## OH-terminated amorphous InGaZnO$_{4}$ (restructured, HCl uptake of 6.9 molecules nm⁻²), removal of one surface atom as H2O(g), 1.16 nm² cell
rev-vdW-DF2//r²SCAN+rVV10 results
remark: not checked against measurements; a rebuilt layer, which a real surface needn't reach; an upper bound; one patch of a glass that a learned potential made
removal energy of the most easily removed site found, with surface species providing any ligands: 0.70 eV

## gaseous HfCl(OH)2, name: chlorodihydroxohafnium
ωB97M-V//ωB97X-D3(BJ) results
Hf 6s character of the excess-electron orbital in the relaxed anion: 46 %
Hf 5d character of the excess-electron orbital in the relaxed anion: 40 %
proportion of the added electron's orbital lying outside the occupied shells of the free atoms at the optimized anion geometry: 8 %
rms radius of the added electron's orbital at the anion equilibrium geometry: 2.2 angstrom